We ran HSE06 + SOC on In0.5625Al0.4375P0.625Sb0.375/InP, strained to InP (001) and found that its conduction band offset of the second layer with respect to the first layer is -0.533 eV, its valence band offset of the first layer with respect to the second layer is 0.533 eV, its calculated band gap of the first layer is 1.384 eV and its calculated band gap of the second layer is 1.384 eV.
We ran r2SCAN+rVV10 on a film of ZrNi3 (0001) on Y2Si2O7 (010) and found that its shortest interfacial contact distance is 2.07 Å and its interfacial dipole energy is 2.61 eV.
We ran r2SCAN+rVV10 on a film of CuTe (001) on cubic BN (110) and found that its shortest interfacial contact distance is 3.53 Å and its interfacial dipole energy is -0.06 eV.
We ran r2SCAN+rVV10 on a film of SrNb4O6 (001) on HoNiSb (100) (remark: this method failed a lab check: work of separation) and found that its ideal work of separation is 1.34 J m-2.
We ran r2SCAN+rVV10 on Fd-3m Pd13Te3(110) on Pm-3m ErMg(110) and found that its ideal work of separation is 3.79 J m-2, its shortest interfacial contact distance is 2.56 Å and its contact potential is 1.15 eV.
We ran r2SCAN+rVV10 with dielectric-dependent hybrid r2SCAN band edges on F-43m AgI(110) on P-4m2 InGaSb2(100) [zincblende (110)] (remark: not checked against measurements) and found that its valence band offset of the film with respect to the substrate is -1.67 eV and its conduction band offset of the film with respect to the substrate is 1.24 eV.
When P31c Ge3N4(10-10) on F-43m InP(110) is calculated with r2SCAN+rVV10, the ideal work of separation is 1.65 J m-2, the shortest interfacial contact distance is 1.72 Å and the interfacial dipole energy is -0.54 eV.
When ZrMo2/Si (100) is calculated with DFT (r2SCAN), the specific interfacial energy is -0.09 J m-2.